| Crystal | Space group | System | Theory | Remark | Result |
|---|---|---|---|---|---|
| monoclinic Cu<sub>7</sub>Cr<sub>3</sub> | C2/m | - | r2SCAN | not the ground state | E<sub>form</sub> 0.28 eV per atom |
| orthorhombic SnSiO<sub>4</sub> | Cmmm | - | WC | - | theoretical energy band gap 2.31 eV |
| orthorhombic Co<sub>6</sub>TiSi<sub>5</sub> | Cmmm | at 6 GPa | r2SCAN | - | theoretical energy band gap 0.00 eV |
| monoclinic In<sub>3</sub>S<sub>4</sub> | C2/m | - | LDA | - | lowest Γ-point phonon frequency excluding acoustic modes (imaginary reported as negative) 62.26 cm⁻¹ |
| Al3S4 | Cmmm | - | PBEsol | - | E<sub>form</sub> -0.97 eV per atom |
| triclinic C<sub>16</sub>H<sub>48</sub>Ge<sub>4</sub>Al<sub>2</sub>P<sub>2</sub> | P-1 | - | rVV10 | doubtful | electron effective mass 2.91 m_0 |
| carbon dioxide-I | - | - | rVV10 | - | ΔE (vs. P42/mnm phase) -7.15 meV/atom |
| Mg2BeCd3Se6 | P3m1 | - | r2SCAN | - | electron effective mass 0.17 m_0 |
| orthorhombic Cu<sub>2</sub>MoB<sub>4</sub> | Immm | - | r2SCAN | - | volume 8.9 Å^3/atom |
| monoclinic C<sub>4</sub>H<sub>6</sub> | C2/m | -2.25% biaxial strain in the (001) plane | HSE06+D3(BJ) | - | electron effective mass 0.65 m_0 |
| trigonal ZnHg<sub>2</sub>Se<sub>3</sub> | P-3m1 | - | r2SCAN | - | volume 22.0 Å^3/atom |
| trigonal Sc<sub>4</sub>SrCaO<sub>8</sub> | P-31m | - | SCAN+rVV10 | - | E<sub>form</sub> -3.41 eV per atom |